Simulation summary

Task: estimate the r2SCAN+rVV10 result for a (132) slab of orthorhombic ZnHg2S3 [Imm2, No. 44].
Answer: E_surf 0.46 J m-2

Task: estimate the DFT (r2SCAN) result for a (110) slab of B2 BeCo.
Answer: E_surf 2.66 J m-2

Q: What does DFT (r2SCAN) give for a (211) slab of B2 AgSc?
A: The E_surf is 1.36 J m-2.

Task: estimate the DFT (r2SCAN) result for a (110) slab of cubic Na3TeF [Pm-3m, No. 221] (remark: may be polar).
Answer: E_surf 1.08 J m-2

Task: estimate the DFT (r2SCAN) result for the (010) surface of Sr2Mn2O5 [Pbam].
Answer: E_surf 1.17 J m-2

Q: What does DFT (r2SCAN) give for a (116) slab of tetragonal Ru4TaSc3 [I4/mmm, No. 139]?
A: The E_surf is 2.46 J m-2.

Task: estimate the DFT (r2SCAN) result for the (10-12) surface of CaLa4Si3O13 [P63].
Answer: E_surf 1.16 J m-2

Q: What does DFT (r2SCAN) give for a (111) slab of orthorhombic CoTmGe2 [Cmcm, No. 63] (no spin)?
A: The E_surf is 1.25 J m-2.

Q: What does DFT (r2SCAN) give for a (331) slab of cubic TlSm2Te [Fm-3m, No. 225]?
A: The E_surf is 0.46 J m-2.

Q: What does r2SCAN+rVV10 give for a (20-1) slab of monoclinic Cs2SiSe2S [C2/m, No. 12]?
A: The E_surf is 0.24 J m-2.

Task: estimate the DFT (r2SCAN) result for a (021) slab of orthorhombic IrNb5 [Cmmm, No. 65].
Answer: E_surf 2.69 J m-2

Q: What does DFT (r2SCAN) give for a (105) slab of tetragonal Ni2Fe3 [P4/mmm, No. 123]?
A: The E_surf is 2.36 J m-2.

Q: What does DFT (r2SCAN) give for a (01-12) slab of rhombohedral Ga3Ni4Si [R3, No. 146] (no spin)?
A: The E_surf is 1.63 J m-2.

Task: estimate the r2SCAN+rVV10 result for a (100) slab of orthorhombic PbHgNa2 [Cmcm, No. 63].
Answer: E_surf 0.38 J m-2

Task: estimate the DFT (r2SCAN) result for the (21-30) surface of MnAl2Si [P63/mmc].
Answer: E_surf 1.48 J m-2

Task: estimate the DFT (r2SCAN) result for the (111) surface of RuAl3 [P42/mnm].
Answer: E_surf 1.70 J m-2

Q: What does DFT (r2SCAN) give for a (117) slab of orthorhombic Fe4Mn [Fmmm, No. 69]?
A: The E_surf is 2.32 J m-2.

Task: estimate the DFT (r2SCAN) result for a (331) slab of cubic indium germanate (remark: may be polar).
Answer: E_surf 1.61 J m-2

Q: What does DFT (r2SCAN) give for the (112) surface of ScCuSi [Pnma]?
A: The E_surf is 1.68 J m-2.

Task: estimate the r2SCAN+rVV10 result for the (110) surface of In2AsP [I-42d].
Answer: E_surf 0.76 J m-2

Q: What does DFT (r2SCAN) give for a (10-10) slab of C40 titanium disilicide [P6222, No. 180]?
A: The E_surf is 1.92 J m-2.

Task: estimate the DFT (r2SCAN) result for a (310) slab of tetragonal IrZr4 [I4/m, No. 87].
Answer: E_surf 1.66 J m-2

Task: estimate the r2SCAN+U result for a (201) slab of ludwigite-type Ni2AlO5B (remark: may be polar).
Answer: E_surf 1.44 J m-2

Q: What does DFT (r2SCAN) give for a (102) slab of defect chalcopyrite cadmium gallium telluride [I-4, No. 82]?
A: The E_surf is 0.38 J m-2.

Task: estimate the r2SCAN+rVV10 result for the (011) surface of CaLaGa3OS6 [P21].
Answer: E_surf 0.81 J m-2

Q: What does DFT (r2SCAN) give for a (010) slab of monoclinic bismuth nickelate [P21/c, No. 14]?
A: The E_surf is 0.93 J m-2.

Q: What does DFT (r2SCAN) give for a (111) slab of perrierite-type Ti5Sr4Si4O22 [C2/m, No. 12]?
A: The E_surf is 1.18 J m-2.

Task: estimate the r2SCAN+U result for a (401) slab of monoclinic FeCu2Na3O6 [C2/m, No. 12].
Answer: E_surf 1.12 J m-2

Task: estimate the DFT (r2SCAN) result for a (100) slab of cubic Rh3YC [Pm-3m, No. 221].
Answer: E_surf 1.87 J m-2

Q: What does DFT (r2SCAN) give for a (201) slab of monoclinic aluminum selenide [Cc, No. 9]?
A: The E_surf is 0.41 J m-2.

Task: estimate the r2SCAN+U result for the (210) surface of AgFeMo2O8 [P2/c].
Answer: E_surf 0.53 J m-2

Task: estimate the r2SCAN+rVV10 result for the (110) surface of Sb2OTe2 [P4/nmm] (remark: perhaps lowered by a distortion).
Answer: E_surf 0.19 J m-2